We ran DFT (r2SCAN) on Pt-for-Ni substitution at the NiSi/Si interface, NiSi(010) ∥ Si(001) (0.84×10¹⁴ per cm²) (remark: an idealized interface; this method failed its lab check) and found that its ΔE_seg (NiSi bulk → interface) is -0.54 eV and its electron Schottky barrier height shift, doped minus undoped is -0.01 eV.
When rhombohedral BaTiO₃ (112̄0) on a cubic MgAl₂O₄ (110) substrate is calculated with r2SCAN+rVV10 with HSE06 band edges, the valence-band edge of BaTiO₃ above that of MgAl₂O₄ is 0.36 eV and the conduction-band edge of BaTiO₃ above that of MgAl₂O₄ is -3.25 eV.
When P63/m Si3N4(0001) on P63mc PbI2(0001) [4H polytype] is calculated with r2SCAN+rVV10 with HSE06 band edges, the valence-band edge of Si₃N₄ above that of PbI₂ is 1.12 eV.
We ran DFT (r2SCAN) on Sc-for-Mo substitution at the MoSi₂/Si interface, MoSi₂(110) ∥ Si(001) (1.12×10¹⁴ per cm²) (remark: another sort of site lies lower; a nearly equal site gives another shift; an idealized interface; this method failed its lab check) and found that its energy of an interstitial in Si away from the interface, relative to the main interface site is 2.12 eV, its relative energy E_rel at the silicon site in the 1st atomic plane of MoSi₂ (main interface site taken as zero) is -1.37 eV, its E_rel (Mo site, MoSi₂ atomic layer 2, main interface site = 0) is 0.00 eV and its energy for Mo-site substitution in the MoSi₂ interior with respect to the main interfacial site is 1.05 eV.
When Ba3In on amorphous HfO2 is calculated with r2SCAN with HSE06 band edges (remark: a learned potential made the glass; doubtful), the p-type SBH is 4.714 eV.
We ran r2SCAN with HSE06 band edges on the WNi₄/InGaP₂ (001) interface (remark: this method failed its lab check) and found that its n-type SBH is 0.71 eV and its p-type SBH is 1.02 eV.
We ran r2SCAN+rVV10 on a Tl (0001)/C (111) (diamond structure) stack (remark: this method failed its lab check) and found that its reversible work per unit area to separate the interface into two free surfaces is 0.67 J/m2, its Wad (capped at 2γ_metal) is 0.67 J/m2 and its Young's contact angle is 64 degrees.
When Fm-3m YP(100) on I41/amd HfSiO4(110) is calculated with r2SCAN+rVV10, the shortest film–substrate distance is 2.34 Å and the interface dipole (ID) is -0.49 eV.
We ran r2SCAN+rVV10 with HSE06 band edges on monolayer HfS2 on TiN(100) (remark: this method failed a lab check: a barrier's change between two contacts, against spectra) and found that its n-type SBH is 0.234 eV and its p-type SBH is 1.819 eV.
We ran r2SCAN+rVV10 on a bilayer of VPS₄ and found that its kn is 45.0 GPa/nm, its interlayer shear stiffness is 17.2 GPa/nm and its gap between the layers' outermost nuclei is 2.457 Å.
We ran DFT (r2SCAN) on the Al₀.₂₅Ga₀.₇₅As/GaAs(001) heterojunction with an interfacial Cl interstitial (1.56×10¹⁴ per cm²) and found that its ΔE_seg (Al₀.₂₅Ga₀.₇₅As bulk → interface) is -0.04 eV and its shift of the VBO and CBO (Al₀.₂₅Ga₀.₇₅As − GaAs) is 0.04 eV.
We ran r2SCAN+rVV10 on a tetragonal Sn (100)/orthorhombic Ba₂In₂O₅ (100) stack and found that its shortest film–substrate distance is 2.05 Å.
When the AuZn/O-terminated diamond (111) interface is calculated with r2SCAN with HSE06 band edges (remark: this method failed its lab check), the n-type SBH is 4.14 eV and the p-type SBH is 1.16 eV.
We ran r2SCAN+rVV10 on a cubic RuAl (110)/tetragonal La₂O₂Te (103) stack and found that its shortest film–substrate distance is 1.89 Å and its interface dipole (ID) is 1.72 eV.
When ScSb on InGaAs2(110) is calculated with r2SCAN with HSE06 band edges (remark: this method failed its lab check), the n-type SBH is -0.22 eV and the p-type SBH is 0.74 eV.
We ran r2SCAN+rVV10 on a trigonal SrSb₂O₆ (101̄1)/tetragonal CdZnTe₂ (100) [zincblende (110)] stack and found that its work per unit area to separate the interface into two free surfaces is 0.45 J/m2, its shortest film–substrate distance is 2.22 Å and its interface dipole (ID) is -0.01 eV.
We ran r2SCAN+rVV10 on Al3Sc(111) on MoSi2(110) (molybdenum disilicide structure) and found that its reversible work per unit area to separate the interface into two free surfaces is 2.90 J/m2, its Wad (capped at 2γ_metal) is 2.90 J/m2, its Young's contact angle is 21 degrees and its equilibrium interface separation deq is 2.18 Å.
When a CsCl-type TiTc (100)/trigonal Zr₅Te₆ (112̄0) stack is calculated with r2SCAN+rVV10, the work per unit area to separate the interface into two free surfaces is 3.68 J/m2, the shortest film–substrate distance is 2.52 Å and the contact potential difference Φ(TiTc) − Φ(Zr₅Te₆) is 0.59 eV.
We ran r2SCAN+rVV10 on a tetragonal TaRu (101)/orthorhombic CaSc₂O₄ (001) stack (remark: this method failed a lab check: work of separation) and found that its work per unit area to separate the interface into two free surfaces is 2.14 J/m2.
When wolframite-type InNbO₄ (110) on a cubic InAs (110) substrate is calculated with r2SCAN+rVV10 with HSE06 band edges, the valence-band edge of InNbO₄ above that of InAs is -2.86 eV and the conduction-band edge of InNbO₄ above that of InAs is 1.72 eV.
We ran r2SCAN with hybrid band edges on a-Hf₀.₉Y₀.₁O₁.₉₅ on top of Ge (remark: a learned potential made the glass; this method failed its lab check) and found that its conduction-band edge of Hf₀.₉Y₀.₁O₁.₉₅ above that of Ge is 2.631 eV and its valence-band edge of Ge above that of Hf₀.₉Y₀.₁O₁.₉₅ is 2.916 eV.
We ran HSE06 + SOC on the CdMgS (75% Cd)/CdS heterojunction on a (001) InP substrate and found that its conduction-band edge of CdS above that of Cd₀.₇₅Mg₀.₂₅S is -0.303 eV, its valence-band edge of Cd₀.₇₅Mg₀.₂₅S above that of CdS is -0.141 eV, its theoretical energy gap of Cd₀.₇₅Mg₀.₂₅S is 2.536 eV and its theoretical energy gap of CdS is 2.092 eV.
When the InGaP (6.25% In)/Al₀.₃₇₅Ga₀.₆₂₅As₀.₂₅P₀.₇₅ heterojunction on a (001) AlAs₀.₁₂₅P₀.₈₇₅ substrate is calculated with HSE06 + SOC, the conduction-band edge of Al₀.₃₇₅Ga₀.₆₂₅As₀.₂₅P₀.₇₅ above that of In₀.₀₆₂₅Ga₀.₉₃₇₅P is -0.119 eV, the valence-band edge of In₀.₀₆₂₅Ga₀.₉₃₇₅P above that of Al₀.₃₇₅Ga₀.₆₂₅As₀.₂₅P₀.₇₅ is 0.070 eV, the theoretical energy gap of In₀.₀₆₂₅Ga₀.₉₃₇₅P is 2.141 eV and the theoretical energy gap of Al₀.₃₇₅Ga₀.₆₂₅As₀.₂₅P₀.₇₅ is 2.092 eV.
When an In (101)/ZrO₂ (210) (polar orthorhombic hafnia structure) stack is calculated with r2SCAN+rVV10, the equilibrium interface separation deq is 2.03 Å.